Q: What does r2SCAN give for H_i in a-InGaZnO4 (charge +1, as a hydroxyl whose O is bonded to In at 2.12 Å, In at 2.13 Å, with the next O 2.54 Å from H) (remark: a learned potential made the glass; this method's wavenumbers just missed their lab check)?
A: The ω(O-H), harmonic stretch is 3796 cm⁻¹, the O–H distance is 0.963 Å and the QB(H) is 0.58 e.

Q: What does r2SCAN give for H interstitial in amorphous In-Zn-O (In:Zn = 1:2) (charge +1, as a hydroxyl whose O is bonded to In at 2.22 Å, In at 2.26 Å, Zn at 2.29 Å, with the next O 1.93 Å from H) (remark: a learned potential made the glass; this method's wavenumbers just missed their lab check)?
A: The ω(O-H), harmonic stretch is 3559 cm⁻¹, the O–H distance is 0.973 Å and the QB(H) is 0.57 e.

Q: What does r2SCAN give for interstitial H in amorphous In-Ga-Zn oxide (In:Ga:Zn = 2:1:2) (charge +1, as a hydroxyl whose O is bonded to Ga at 1.96 Å, In at 2.26 Å, In at 2.26 Å, with the next O 1.64 Å from H) (remark: a learned potential made the glass; this method's wavenumbers just missed their lab check)?
A: The ω(O-H), harmonic stretch is 2962 cm⁻¹, the O–H distance is 1.004 Å and the QB(H) is 0.63 e.

Task: estimate the r2SCAN result for interstitial hydrogen in amorphous indium gallium zinc oxide (In:Ga:Zn = 1:3:6) (charge +1, as a hydroxyl whose O is bonded to Zn at 1.99 Å, Zn at 2.01 Å, Zn at 2.04 Å, with the next O 2.5 Å from H) (remark: a learned potential made the glass; this method's wavenumbers just missed their lab check).
Answer: ω(O-H), harmonic stretch 3661 cm⁻¹, O–H distance 0.971 Å and QB(H) 0.61 e

Task: estimate the r2SCAN result for H interstitial in amorphous In-Zn-O (In:Zn = 1:5) (charge +1, as a hydroxyl whose O is bonded to Zn at 2.04 Å, Zn at 2.06 Å, In at 2.48 Å, with the next O 1.72 Å from H) (remark: a learned potential made the glass; this method's wavenumbers just missed their lab check).
Answer: ω(O-H), harmonic stretch 3220 cm⁻¹, O–H distance 0.989 Å and QB(H) 0.59 e

Q: What does r2SCAN give for H interstitial in amorphous In-Ga-O (In:Ga = 1:5) (charge -1, as a hydroxyl whose O is bonded to Ga at 1.94 Å, Ga at 2.16 Å, with the next O 1.73 Å from H) (remark: a learned potential made the glass; this method's wavenumbers just missed their lab check)?
A: The ω(O-H), harmonic stretch is 3432 cm⁻¹, the O–H distance is 0.978 Å and the QB(H) is 0.61 e.

Task: estimate the r2SCAN result for interstitial hydrogen in amorphous indium gallium zinc oxide (In:Ga:Zn = 2:2:1) (charge -1, as a hydroxyl whose O is bonded to Ga at 1.92 Å, In at 2.29 Å, In at 2.43 Å, with the next O 1.62 Å from H) (remark: a learned potential made the glass; this method's wavenumbers just missed their lab check).
Answer: ω(O-H), harmonic stretch 2968 cm⁻¹, O–H distance 1.004 Å and QB(H) 0.63 e

Task: estimate the r2SCAN result for interstitial hydrogen in amorphous indium gallium zinc oxide (In:Ga:Zn = 5:1:6) (charge -1, as a hydroxyl whose O is bonded to Zn at 2.11 Å, In at 2.15 Å, with the next O 2.08 Å from H) (remark: a learned potential made the glass; this method's wavenumbers just missed their lab check).
Answer: ω(O-H), harmonic stretch 3670 cm⁻¹, O–H distance 0.968 Å and QB(H) 0.58 e

Q: What does r2SCAN give for interstitial H in amorphous In-Ga-Zn oxide (In:Ga:Zn = 1:1:2) (charge -1, as a hydroxyl whose O is bonded to Ga at 1.92 Å, Zn at 2.11 Å, with the next O 2.38 Å from H) (remark: a learned potential made the glass; this method's wavenumbers just missed their lab check)?
A: The ω(O-H), harmonic stretch is 3723 cm⁻¹, the O–H distance is 0.967 Å and the QB(H) is 0.55 e.

Q: What does r2SCAN give for interstitial hydrogen in amorphous indium gallium zinc oxide (In:Ga:Zn = 3:1:2) (charge +1, as a hydroxyl whose O is bonded to Zn at 1.99 Å, In at 2.21 Å, In at 2.45 Å, with the next O 2.27 Å from H) (remark: a learned potential made the glass; this method's wavenumbers just missed their lab check)?
A: The ω(O-H), harmonic stretch is 3699 cm⁻¹, the O–H distance is 0.967 Å and the QB(H) is 0.57 e.

Task: estimate the r2SCAN result for H interstitial in amorphous Ga-Zn-O (Ga:Zn = 1:2) (charge -1, as a hydroxyl whose O is bonded to Zn at 1.94 Å, Zn at 2.11 Å, with the next O 1.77 Å from H) (remark: a learned potential made the glass; this method's wavenumbers just missed their lab check).
Answer: ω(O-H), harmonic stretch 3509 cm⁻¹, O–H distance 0.974 Å and QB(H) 0.59 e